Simulation summary

Q: What does DD-PBE0 give for interstitial O in amorphous Ga-Zn-O with an Ga/Zn atomic ratio of 5/1 (at a site where it rests at charge 0 as a peroxide ion, with O bonded to Ga at 1.82 Å, and O bonded to Zn at 1.92 Å, Ga at 1.92 Å) (remark: a learned potential made the glass; not checked against measurements, and a related check on crystals missed; a single hole may be bound too weakly; one site in one model)?
A: The (0/-1) acceptor level below the conduction band is 2.07 eV, the (-1/-2) double acceptor level below the conduction band is 2.46 eV, the (0/-1) acceptor level above the valence band is 2.74 eV and the (-1/-2) double acceptor level above the valence band is 2.35 eV.

Q: What does PBEsol ΔSCF on r²SCAN+rVV10 geometries give for a surface N atom (bonded to 3 Al, and to C of the adsorbate; level with the adsorbate-free surface's top heavy atom) beside intact adsorbed C2H4 on bare AlN (10-10) substrate (adsorbed at an areal density of 1.08/nm²) (remark: its lab check passed, but had no case like this)?
A: The N 1s XPS binding energy referred to the vacuum level of the surface before adsorption and calibrated to a single measured peak is 401.81 eV and the XPS chemical shift of N 1s from the substrate component is 0.46 eV.